We ran hybrid DFT (HSE06) on the (11-20) surface of Mg2InN (P63/mmc) (8.0 Å film) (remark: doubtful) and found that its electronic density of states near the Fermi level (within about 0.2 eV) is 0.202 states/eV per atom.
When Ni3PtPd8Tl4 (I4/mmm) is calculated with DFT-PBEsol, the electronic density of states near the Fermi level (within about 0.4 eV) is 1.026 states/eV per atom, the near-EF spin polarization is -28.80 %, the largest atomic spin magnetic moment is 0.500 μB and the mixing enthalpy with respect to P4/mmm PtPd2Tl and P4/mmm NiPd2Tl is 3.336 meV atom⁻¹.
When a neutral Zn self-interstitial in Hg5SeTe5Zn (P1) (36-atom cell, from the pure elements) is calculated with r2SCAN+rVV10 (remark: doubtful), the E_form is 1.32 eV.
We ran DFT (r2SCAN) on La2CuO4 (Cmce) and found that its electronic density of states near the Fermi level (within about 0.4 eV) is 0.138 states/eV per atom.